Computed values

Crystal; Space group; System; Theory; Remark; Result
In4GaAs2Sb3; Cm; -; r²SCAN; -; formation energy -0.27 eV per atom
NaLiGa2Te4; I-4; (100)-oriented surface, 13.5 Å slab; GGA-PBEsol; -; ionization potential 5.34 eV
tetratantalum hafnium pentacarbide; C2/m; (100)-oriented surface, 13.7 Å slab; GGA-PBEsol; -; "nearest-neighbor distance averaged over all atoms 2.134 angstrom; slab thickness between the outermost nuclei 12.52 angstrom; minimum atomic pair distance r_min 2.002 angstrom"
Ti3Ta3Ru4Cu2; P-3m1; (10-10) surface, 3.8 Å film; r²SCAN; doubtful: it includes the strain energy of another functional's geometry; surface energy 2.51 J/m2
gallium arsenide; P3m1; neutral Ga vacancy (VGa), 36-atom host supercell, Ga-rich regime; MACE-MPA-0 (machine-learned potential); -; E_f 2.40 eV
Ga2BSbAs2; P3m1; (11-20)-oriented surface, 7.8 Å slab; HSEsol; -; electron affinity 4.05 eV
strontium sulfite; P2_1/m; (010)-oriented surface, 15.7 Å slab; GGA-PBEsol; -; ionization potential 5.86 eV
GaAlN2; P3m1; neutral Ga vacancy (VGa) (site 2 of 2), supercell of 32 atoms; GGA-PBEsol; doubtful: the moment doesn't fit the electron count, so bands are partly filled on this k-mesh; "net μ_spin per cell 1.413 μB; largest single-site spin moment (m_max) 0.326 μB"
ZrSSe; P3m1; 2D form, 5L; MACE-MPA-0+D3(BJ) (machine-learned potential); -; cleavage energy Ecl 0.45 J/m2
Sc3YAl2N6; Cm; C on the N site (CN) (site 6 of 6), C doping level: 16.7%; rSCAN; -; "theoretical largest spacing between adjacent energy levels near the Fermi level 1.171 eV; theoretical occupied-unoccupied gap 0.375 eV"
K2ClBr; R-3m; -; rSCAN; doubtful: it includes the strain energy of another functional's geometry; formation energy -2.11 eV per atom
hafnium monosilicide; P6_3/mmc; (10-10)-oriented surface, 15.9 Å slab; MS2; -; electronic DOS in a window of about ±0.2 eV centered on the Fermi energy 0.237 states/eV per atom